Computed values

rhombohedral YGaSe2 (R-3m, No. 166) by DFT-r2SCAN -> calculated lowest direct bandgap 1.75 eV
orthorhombic Tl2BeCl4 (Pnma, No. 62) by DFT-r2SCAN -> calculated lowest direct bandgap 4.57 eV
LiBaBi (P63/mmc) by HSE06+D3 -> calculated lowest direct bandgap 1.12 eV, theoretical density 6.33 g/cc, energy above the lowest-energy combination of other phases 13 meV atom⁻¹
layered alpha-LiAlO2 by DFT-r2SCAN -> calculated lowest direct bandgap 7.63 eV